First-principles data

We ran DFT (r2SCAN) on CaY2Co4Ga2 [C2/m] and found that its second-order elastic constant C11 is 133 GPa, its second-order elastic constant C12 is 38.6 GPa, its second-order elastic constant C13 is 45.0 GPa, its second-order elastic constant C22 is 177 GPa, its second-order elastic constant C23 is 70.5 GPa and its second-order elastic constant C33 is 161 GPa.
When V2ScCs3O8 [P-3m1] is calculated with DFT (r2SCAN), the second-order elastic constant C11 is 129 GPa, the second-order elastic constant C12 is 48.0 GPa, the second-order elastic constant C13 is 34.8 GPa, the second-order elastic constant C33 is 65.9 GPa, the second-order elastic constant C44 is 16.4 GPa and the second-order elastic constant C14 is -10.4 GPa.
We ran DFT (r2SCAN) on Zn7Ir5Ca [Imm2] and found that its second-order elastic constant C44 is 33.3 GPa, its second-order elastic constant C55 is 62.7 GPa and its second-order elastic constant C66 is 53.7 GPa.
When Hf2MnSr3O9 [P-3m1] is calculated with r²SCAN+U, the second-order elastic constant C11 is 320 GPa, the second-order elastic constant C12 is 103 GPa, the second-order elastic constant C13 is 112 GPa, the second-order elastic constant C33 is 302 GPa, the second-order elastic constant C44 is 124 GPa and the second-order elastic constant C14 is -21.0 GPa.
We ran DFT (r2SCAN) on HgPbSrO2Cl2 [Cm] and found that its second-order elastic constant C44 is 20.9 GPa, its second-order elastic constant C55 is 11.4 GPa, its second-order elastic constant C66 is 13.4 GPa, its second-order elastic constant C15 is 0.6 GPa, its second-order elastic constant C25 is 0.7 GPa and its second-order elastic constant C35 is -2.3 GPa.
When Fe2Zr3Ge4 [C2/m] is calculated with DFT (r2SCAN), the second-order elastic constant C11 is 176 GPa, the second-order elastic constant C12 is 125 GPa, the second-order elastic constant C13 is 60.9 GPa, the second-order elastic constant C22 is 223 GPa, the second-order elastic constant C23 is 75.4 GPa and the second-order elastic constant C33 is 267 GPa.
We ran r²SCAN+rVV10 on CH4LiN3 [P2_1/c] and found that its second-order elastic constant C11 is 46.1 GPa, its second-order elastic constant C12 is 23.9 GPa, its second-order elastic constant C13 is 19.7 GPa, its second-order elastic constant C22 is 45.4 GPa, its second-order elastic constant C23 is 26.4 GPa and its second-order elastic constant C33 is 74.9 GPa.
When Bi2La2Ca [P4/mbm] is calculated with r²SCAN+rVV10, the second-order elastic constant C11 is 85.6 GPa, the second-order elastic constant C12 is 25.4 GPa, the second-order elastic constant C13 is 33.6 GPa, the second-order elastic constant C33 is 96.4 GPa, the second-order elastic constant C44 is 36.0 GPa and the second-order elastic constant C66 is 33.7 GPa.
We ran r²SCAN+rVV10 on C6H8CaN2O8S2 [P-1] and found that its second-order elastic constant C24 is 9.4 GPa, its second-order elastic constant C25 is 3.7 GPa, its second-order elastic constant C26 is 5.2 GPa, its second-order elastic constant C34 is 23.3 GPa, its second-order elastic constant C35 is 16.1 GPa and its second-order elastic constant C36 is 7.3 GPa.
When CoNaH2BP2O9 [P2_1/c] is calculated with r²SCAN+U, the second-order elastic constant C46 is -6.8 GPa.
When ScAlB2O6 [R-3] is calculated with DFT (r2SCAN), the second-order elastic constant C15 is -24.8 GPa.
When HgBr2 [P-3m1] is calculated with r²SCAN+rVV10, the second-order elastic constant C11 is 38.0 GPa, the second-order elastic constant C12 is 30.3 GPa, the second-order elastic constant C13 is 12.2 GPa, the second-order elastic constant C33 is 23.2 GPa, the second-order elastic constant C44 is 2.8 GPa and the second-order elastic constant C14 is 3.7 GPa.
We ran DFT (r2SCAN) on GdOs2B2 [Fddd] and found that its second-order elastic constant C11 is 303 GPa, its second-order elastic constant C12 is 160 GPa, its second-order elastic constant C13 is 201 GPa, its second-order elastic constant C22 is 368 GPa, its second-order elastic constant C23 is 116 GPa and its second-order elastic constant C33 is 271 GPa.
We ran DFT (r2SCAN) on monoclinic SnLi2O3 and found that its second-order elastic constant C44 is 43.2 GPa, its second-order elastic constant C55 is 41.6 GPa, its second-order elastic constant C66 is 83.1 GPa, its second-order elastic constant C15 is -25.8 GPa, its second-order elastic constant C25 is 30.0 GPa and its second-order elastic constant C35 is 2.0 GPa.
When AlCu4La [Cmmm] is calculated with DFT (r2SCAN), the second-order elastic constant C11 is 149 GPa, the second-order elastic constant C12 is 69.6 GPa, the second-order elastic constant C13 is 81.3 GPa, the second-order elastic constant C22 is 164 GPa, the second-order elastic constant C23 is 79.7 GPa and the second-order elastic constant C33 is 161 GPa.
When In5La [Immm] is calculated with DFT (r2SCAN), the second-order elastic constant C11 is 77.1 GPa, the second-order elastic constant C12 is 43.7 GPa, the second-order elastic constant C13 is 44.8 GPa, the second-order elastic constant C22 is 77.5 GPa, the second-order elastic constant C23 is 31.1 GPa and the second-order elastic constant C33 is 70.5 GPa.
When CrMoB [Pnma] is calculated with DFT (r2SCAN), the second-order elastic constant C44 is 221 GPa, the second-order elastic constant C55 is 161 GPa and the second-order elastic constant C66 is 219 GPa.
When GaSc4PSe2 [P2/m] is calculated with DFT (r2SCAN), the second-order elastic constant C46 is 19.7 GPa.
When SbP [C2/m] is calculated with r²SCAN+rVV10, the second-order elastic constant C46 is 0.2 GPa.
We ran DFT (r2SCAN) on FeRuP4 [P2/m] and found that its second-order elastic constant C11 is 424 GPa, its second-order elastic constant C12 is 124 GPa, its second-order elastic constant C13 is 98.5 GPa, its second-order elastic constant C22 is 323 GPa, its second-order elastic constant C23 is 37.6 GPa and its second-order elastic constant C33 is 489 GPa.
When SrFe3P3O12 [Imma] is calculated with r²SCAN+U, the second-order elastic constant C44 is 47.7 GPa, the second-order elastic constant C55 is 59.5 GPa and the second-order elastic constant C66 is 53.8 GPa.
When GaLa4TeSe2 [P2/m] is calculated with r²SCAN+rVV10, the second-order elastic constant C44 is 51.3 GPa, the second-order elastic constant C55 is 51.3 GPa, the second-order elastic constant C66 is 36.0 GPa, the second-order elastic constant C15 is -21.7 GPa, the second-order elastic constant C25 is 25.3 GPa and the second-order elastic constant C35 is 1.9 GPa.
When SrPt2Zn3 [P6/mmm] is calculated with DFT (r2SCAN), the second-order elastic constant C11 is 140 GPa, the second-order elastic constant C12 is 61.1 GPa, the second-order elastic constant C13 is 91.3 GPa, the second-order elastic constant C33 is 216 GPa and the second-order elastic constant C44 is 44.2 GPa.
When YSc2Ni9 [R-3m] is calculated with DFT (r2SCAN), the second-order elastic constant C11 is 256 GPa, the second-order elastic constant C12 is 121 GPa, the second-order elastic constant C13 is 103 GPa, the second-order elastic constant C33 is 287 GPa, the second-order elastic constant C44 is 64.3 GPa and the second-order elastic constant C14 is 13.1 GPa.